Au(111)/BaTe$_{3}$(100) interface by r2SCAN+rVV10 (remark: this method failed a lab check: work of separation) => work of separation 0.928 J/m²